Computed values

## NaLiNb$_{2}$O$_{6}$ (#15)
SCAN results
remark: doubtful: it includes the strain energy of another functional's geometry
enthalpy of mixing ΔH$_{mix}$ from the C2/c end members LiNbO$_{3}$ and NaNbO$_{3}$: -10.67 meV per atom

## Na$_{3}$LiNb$_{4}$O$_{12}$ (#5)
SCAN results
remark: doubtful: it includes the strain energy of another functional's geometry
enthalpy of mixing ΔH$_{mix}$ from the C2/c end members LiNbO$_{3}$ and NaNbO$_{3}$: -4.604 meV per atom